DFT results

In5PAs4 in I-4 ((001) in-plane biaxial strain of -1%) was studied in r²SCAN0, where its computed smallest direct gap equals 1.454 eV. Within HSE06@PBE, cubic perovskite silver tantalate is found to have a computed smallest direct gap of 4.151 eV. A two-dimensional crystal of Ga2TeSe (uniaxial ε = +4.5% along the shortest lattice translation) was studied in PBEsol, where its computed smallest direct gap equals 0.991 eV. Within PBE, GeO2 in I41/amd is found to have a computed smallest direct gap of 2.507 eV. As measured, GeO2 (rutile, P42/mnm) has a band gap of 4.6 eV. BC2N in P2221 was studied in rev-vdW-DF2, where its computed smallest direct gap equals 2.267 eV. Within HSE06@PBE, MgZnSe2 in R-3m (uniaxial strain ∥ [0001]: +2%) is found to have a computed smallest direct gap of 1.419 eV. Ba2InSbSe5 in Cmc2_1 ((001) in-plane biaxial strain of -1.5%) was studied in HSE06@PBE, where its computed smallest direct gap equals 2.073 eV. Pb2SrTi3O9 in Cmmm (at a pressure of 4 GPa) was studied in r2SCAN, where its computed smallest direct gap equals 2.226 eV. Within SCAN, Mo2S3Se in P3m1 is found to have a computed smallest direct gap of 1.365 eV. Within PBE+D3(BJ), WMoSe3Te in P3m1 is found to have a computed smallest direct gap of 0.971 eV. marcasite-type iron diselenide in Pnnm (+3% axial strain along [001] at fixed cross-section) was studied in HSE06 (remark: doubtful), where its computed smallest direct gap equals 2.195 eV. Within PBE+D3(BJ), Sn4S3Se5 in Cm (ordered Cm structure with 46% unlike-atom pairs) is found to have a computed smallest direct gap of 0.743 eV. cubic perovskite sodium tantalate (+3% axial strain along [001] at fixed cross-section) was studied in GW (G0W0 from PBE), where its computed smallest direct gap equals 4.089 eV. As measured, unstrained NaTaO3 (orthorhombic, Pnma) has a band gap of 4.1 eV (direct). Within HSE06@PBE, Be2Zn2STe3 in Cm is found to have a computed smallest direct gap of 2.123 eV. HfZr3O8 in C222 (+2.25% biaxial strain in the (001) plane, other dimensions held) was studied in r2SCAN, where its computed smallest direct gap equals 4.485 eV. Within r2SCAN, Ba2SrTi3O9 in Amm2 (uniaxial strain ∥ [100]: -0.75%) is found to have a computed smallest direct gap of 2.845 eV.